Calculated properties

Crystal & System & Theory & Remark & Result \\
\hline
gas-phase dissociation SiCl2(OtBu) → SiCl2 + OtBu & - & ωB97M-V//ωB97X-D3(BJ) & not checked against measurements & bond dissociation energy at 0 K 2.96 eV \\
SiCH3 adsorbate on Ir(111) & - & rev-vdW-DF2 & - & Bader net charge Q$_{ads}$ 1.26 e; work function shift on adsorption at 1 adsorbate per 1.03 nm² -0.72 eV; highest harmonic vibrational frequency of the adsorbate 3034 cm-1 \\
Ga-doped rutile TiO$_2$ with 2 Ga replacing Ti and 1 O vacancy per 8 formula units & (001) film, biaxial strain ε = -2%, minimum-energy configuration among those sampled, Cm space group, ideal rutile coordinates with a ≤ b & LDA & the same calculation in r2SCAN+rVV10 missed its lab check; functionals disagree on whether it's polar; r2SCAN+rVV10 missed a lab check of how strain shifts anatase's soft mode; undoped rutile TiO2 comes out much too soft & polar soft-mode frequency ω$_{SM}$ along a 19 cm-1; soft-mode frequency ω$_s$ in the b direction 19 cm-1; frequency of the c-polarised soft phonon 137 cm-1; relative contribution of the soft mode to the lattice dielectric constant along a 0.78; fractional soft-mode contribution to ε$_{ion}$ along b 0.78; fractional soft-mode contribution to ε$_{ion}$ along c 0.12 \\
a-InGaZnO$_4$ model prepared by cooling at 270 K/ps & Zn atom (bonded to 4 O at 1.95 to 1.98 Å), quenched structure 6, no defects & r²SCAN & such values missed their lab check; a learned potential made the glass & ⁶⁷Zn quadrupolar coupling constant C_Q 8.2 MHz; electric-field-gradient (EFG) asymmetry η 0.68 \\